Calculated properties

SrPdGe3 in I4mm, r2SCAN structure by r²SCAN + Boltzmann transport with a constant relaxation time (remark: this method missed its lab check on Hall coefficients for a constant mean free path; a component's sign depends on the scattering that is assumed) => ordinary weak-field Hall coefficient at 295 K (negative if electron-like) (field along a) 2.00 ×10⁻¹⁰ m³/C, ordinary weak-field Hall coefficient at 295 K (negative if electron-like) (field along c) 3.55 ×10⁻¹⁰ m³/C, ordinary weak-field Hall coefficient at 295 K (negative if electron-like) (averaged over directions) 2.52 ×10⁻¹⁰ m³/C